Formula, Space group, System, Functional, First-shell B bond distance (max.) [Å], Relative change in the (001) interplanar spacing [%]
ScTaB4, Pmmm, -0.5% biaxial strain in the (001) plane, DFT (PBE), 1.813, 0.153